Calculated properties

* calcium chlorite in P-1, #2: derived from perturbation theory for the dielectric response (r2SCAN) in-plane optical anisotropy Δn 0.243